Simulation summary

Cr(acac)3 adsorbed on the clean Cu(111) surface, non-dissociative adsorption, θ = 0.67 nm⁻² by r²SCAN+rVV10 (remark: partly dissociated, with a bond stretched by over 18%) => minimum Cr-Cu distance between adsorbate Cr and surface Cu 2.64 angstrom, minimum O-Cu distance between adsorbate O and surface Cu 2.07 angstrom, maximum change in Cr–O bond length upon adsorption 1.913 angstrom, maximum change in C–O bond length upon adsorption 0.033 angstrom, largest change in C-C bond length on adsorption -0.013 angstrom